Computed values

According to r²SCAN+rVV10, orthorhombic Ag3SbTe4 (Pmn2_1) has an rms atomic displacement of silver per Cartesian direction at 0 K of 0.057 angstrom, an rms atomic displacement of antimony per Cartesian direction at 0 K of 0.042 angstrom and an rms atomic displacement of tellurium per Cartesian direction at 0 K of 0.046 angstrom.
At the r2SCAN level, orthorhombic Y2SiO4S (Pbcm) shows an rms atomic displacement of yttrium per Cartesian direction at 0 K of 0.036 angstrom, an rms atomic displacement of silicon per Cartesian direction at 0 K of 0.039 angstrom, an rms atomic displacement of oxygen per Cartesian direction at 0 K of 0.054 angstrom and an rms atomic displacement of sulfur per Cartesian direction at 0 K of 0.053 angstrom.
At the r2SCAN level, cubic Ag7In (Fm-3m) shows an rms atomic displacement of silver per Cartesian direction at 0 K of 0.042 angstrom and an rms atomic displacement of indium per Cartesian direction at 0 K of 0.040 angstrom.
According to r2SCAN, orthorhombic MgPd2 (Pnma) has an rms atomic displacement of magnesium per Cartesian direction at 0 K of 0.056 angstrom and an rms atomic displacement of palladium per Cartesian direction at 0 K of 0.038 angstrom.
At the r2SCAN level, β-NiGa shows an rms atomic displacement of nickel per Cartesian direction at 0 K of 0.049 angstrom and an rms atomic displacement of gallium per Cartesian direction at 0 K of 0.041 angstrom.
At the r2SCAN level, 413 MAX phase AlTi4N3 shows an rms atomic displacement of aluminum per Cartesian direction at 0 K of 0.052 angstrom, an rms atomic displacement of titanium per Cartesian direction at 0 K of 0.037 angstrom and an rms atomic displacement of nitrogen per Cartesian direction at 0 K of 0.048 angstrom.
According to r2SCAN, trigonal ordered Mg0.5Zn0.5O (P3m1) has an rms atomic displacement of magnesium per Cartesian direction at 0 K of 0.050 angstrom, an rms atomic displacement of zinc per Cartesian direction at 0 K of 0.042 angstrom and an rms atomic displacement of oxygen per Cartesian direction at 0 K of 0.054 angstrom.
At the r²SCAN+rVV10 level, tetragonal Hg2GeSe4 (I-4) shows an rms atomic displacement of mercury per Cartesian direction at 0 K of 0.045 angstrom, an rms atomic displacement of germanium per Cartesian direction at 0 K of 0.042 angstrom and an rms atomic displacement of selenium per Cartesian direction at 0 K of 0.045 angstrom.
At the r2SCAN level, monoclinic IrSb2 (P2_1/c) shows an rms atomic displacement of iridium per Cartesian direction at 0 K of 0.027 angstrom and an rms atomic displacement of antimony per Cartesian direction at 0 K of 0.032 angstrom.
According to r2SCAN, Ag4TeSe5 (I4/m) has an rms atomic displacement of silver per Cartesian direction at 0 K of 0.046 angstrom, an rms atomic displacement of tellurium per Cartesian direction at 0 K of 0.038 angstrom and an rms atomic displacement of selenium per Cartesian direction at 0 K of 0.052 angstrom.
At the r2SCAN level, Pb2Hg4O(NO3)6 (Fd-3m) shows an rms atomic displacement of lead per Cartesian direction at 0 K of 0.043 angstrom, an rms atomic displacement of mercury per Cartesian direction at 0 K of 0.044 angstrom, an rms atomic displacement of nitrogen per Cartesian direction at 0 K of 0.063 angstrom and an rms atomic displacement of oxygen per Cartesian direction at 0 K of 0.078 angstrom.
At the r²SCAN+U level, tetragonal FeInTeO6 (P4_2nm) shows an rms atomic displacement of iron per Cartesian direction at 0 K of 0.039 angstrom, an rms atomic displacement of indium per Cartesian direction at 0 K of 0.032 angstrom, an rms atomic displacement of tellurium per Cartesian direction at 0 K of 0.027 angstrom and an rms atomic displacement of oxygen per Cartesian direction at 0 K of 0.054 angstrom.
At the r2SCAN level, kröhnkite-type Na2Cd(SeO4)2·2H2O shows an rms atomic displacement of sodium per Cartesian direction at 0 K of 0.078 angstrom, an rms atomic displacement of cadmium per Cartesian direction at 0 K of 0.043 angstrom, an rms atomic displacement of hydrogen per Cartesian direction at 0 K of 0.135 angstrom, an rms atomic displacement of selenium per Cartesian direction at 0 K of 0.041 angstrom and an rms atomic displacement of oxygen per Cartesian direction at 0 K of 0.068 angstrom.
According to r2SCAN, Er2CdS4 spinel has an rms atomic displacement of erbium per Cartesian direction at 0 K of 0.036 angstrom, an rms atomic displacement of cadmium per Cartesian direction at 0 K of 0.043 angstrom and an rms atomic displacement of sulfur per Cartesian direction at 0 K of 0.051 angstrom.
According to r2SCAN, monoclinic Na3SnSi3O9F (C2/m) has an rms atomic displacement of sodium per Cartesian direction at 0 K of 0.068 angstrom, an rms atomic displacement of tin per Cartesian direction at 0 K of 0.031 angstrom, an rms atomic displacement of silicon per Cartesian direction at 0 K of 0.042 angstrom, an rms atomic displacement of oxygen per Cartesian direction at 0 K of 0.059 angstrom and an rms atomic displacement of fluorine per Cartesian direction at 0 K of 0.069 angstrom.
According to r2SCAN, trigonal Mg3Ta6O11 (P-3m1) has an rms atomic displacement of magnesium per Cartesian direction at 0 K of 0.048 angstrom, an rms atomic displacement of tantalum per Cartesian direction at 0 K of 0.025 angstrom and an rms atomic displacement of oxygen per Cartesian direction at 0 K of 0.051 angstrom.
According to r2SCAN, tetragonal AlSbO4 (I4_1md) has an rms atomic displacement of aluminum per Cartesian direction at 0 K of 0.043 angstrom, an rms atomic displacement of antimony per Cartesian direction at 0 K of 0.027 angstrom and an rms atomic displacement of oxygen per Cartesian direction at 0 K of 0.050 angstrom.
At the r²SCAN+rVV10 level, rhombohedral YInSe2 (R-3m) shows an rms atomic displacement of yttrium per Cartesian direction at 0 K of 0.041 angstrom, an rms atomic displacement of indium per Cartesian direction at 0 K of 0.057 angstrom and an rms atomic displacement of selenium per Cartesian direction at 0 K of 0.045 angstrom.
At the r2SCAN level, rhombohedral AgPS2 (R-3) shows an rms atomic displacement of silver per Cartesian direction at 0 K of 0.054 angstrom, an rms atomic displacement of phosphorus per Cartesian direction at 0 K of 0.055 angstrom and an rms atomic displacement of sulfur per Cartesian direction at 0 K of 0.057 angstrom.
At the r2SCAN level, tetragonal MgZrPd2Sb2 (I-42d) shows an rms atomic displacement of magnesium per Cartesian direction at 0 K of 0.060 angstrom, an rms atomic displacement of zirconium per Cartesian direction at 0 K of 0.035 angstrom, an rms atomic displacement of palladium per Cartesian direction at 0 K of 0.037 angstrom and an rms atomic displacement of antimony per Cartesian direction at 0 K of 0.034 angstrom.
According to r2SCAN, cubic Ba2ScIrO6 (Fm-3m) has an rms atomic displacement of barium per Cartesian direction at 0 K of 0.035 angstrom, an rms atomic displacement of scandium per Cartesian direction at 0 K of 0.040 angstrom, an rms atomic displacement of iridium per Cartesian direction at 0 K of 0.024 angstrom and an rms atomic displacement of oxygen per Cartesian direction at 0 K of 0.057 angstrom.
At the r²SCAN+rVV10 level, monoclinic C4H6O6Zn (P2_1/c) shows an rms atomic displacement of zinc per Cartesian direction at 0 K of 0.048 angstrom, an rms atomic displacement of hydrogen per Cartesian direction at 0 K of 0.131 angstrom, an rms atomic displacement of carbon per Cartesian direction at 0 K of 0.060 angstrom and an rms atomic displacement of oxygen per Cartesian direction at 0 K of 0.066 angstrom.
At the r2SCAN level, SrCa3S4 (Cmmm) shows an rms atomic displacement of strontium per Cartesian direction at 0 K of 0.041 angstrom, an rms atomic displacement of calcium per Cartesian direction at 0 K of 0.051 angstrom and an rms atomic displacement of sulfur per Cartesian direction at 0 K of 0.052 angstrom.
According to r2SCAN, orthorhombic Sm2SiO4Se (Pbcm) has an rms atomic displacement of samarium per Cartesian direction at 0 K of 0.033 angstrom, an rms atomic displacement of silicon per Cartesian direction at 0 K of 0.039 angstrom, an rms atomic displacement of oxygen per Cartesian direction at 0 K of 0.053 angstrom and an rms atomic displacement of selenium per Cartesian direction at 0 K of 0.043 angstrom.
According to r²SCAN+rVV10, rhombohedral SrMgSe2 (R-3m) has an rms atomic displacement of strontium per Cartesian direction at 0 K of 0.043 angstrom, an rms atomic displacement of magnesium per Cartesian direction at 0 K of 0.065 angstrom and an rms atomic displacement of selenium per Cartesian direction at 0 K of 0.043 angstrom.
At the r2SCAN level, Ni7Pt (Fm-3m) shows an rms atomic displacement of nickel per Cartesian direction at 0 K of 0.040 angstrom and an rms atomic displacement of platinum per Cartesian direction at 0 K of 0.027 angstrom.
According to r2SCAN, cubic MgCr2Se4 (Fd-3m) has an rms atomic displacement of magnesium per Cartesian direction at 0 K of 0.057 angstrom, an rms atomic displacement of chromium per Cartesian direction at 0 K of 0.042 angstrom and an rms atomic displacement of selenium per Cartesian direction at 0 K of 0.041 angstrom.
According to r2SCAN, PrCuIn (P-62m) has an rms atomic displacement of praseodymium per Cartesian direction at 0 K of 0.038 angstrom, an rms atomic displacement of copper per Cartesian direction at 0 K of 0.050 angstrom and an rms atomic displacement of indium per Cartesian direction at 0 K of 0.040 angstrom.
At the r²SCAN+rVV10 level, cubic Y2MnSe4 (Fd-3m) shows an rms atomic displacement of yttrium per Cartesian direction at 0 K of 0.042 angstrom, an rms atomic displacement of manganese per Cartesian direction at 0 K of 0.050 angstrom and an rms atomic displacement of selenium per Cartesian direction at 0 K of 0.044 angstrom.
According to r²SCAN+rVV10, AgGaTe2 (I-42d) has an rms atomic displacement of silver per Cartesian direction at 0 K of 0.053 angstrom, an rms atomic displacement of gallium per Cartesian direction at 0 K of 0.047 angstrom and an rms atomic displacement of tellurium per Cartesian direction at 0 K of 0.042 angstrom.
According to r2SCAN, cubic CoMnCr4S8 (F-43m) has an rms atomic displacement of cobalt per Cartesian direction at 0 K of 0.043 angstrom, an rms atomic displacement of manganese per Cartesian direction at 0 K of 0.045 angstrom, an rms atomic displacement of chromium per Cartesian direction at 0 K of 0.041 angstrom and an rms atomic displacement of sulfur per Cartesian direction at 0 K of 0.048 angstrom.
At the r²SCAN+rVV10 level, trigonal InSnSe (P-3m1) shows an rms atomic displacement of indium per Cartesian direction at 0 K of 0.046 angstrom, an rms atomic displacement of tin per Cartesian direction at 0 K of 0.049 angstrom and an rms atomic displacement of selenium per Cartesian direction at 0 K of 0.049 angstrom.